Simulation summary

* GaNbO3 in R-3: r2SCAN+rVV10 exfoliation energy 17.13 meV/Å²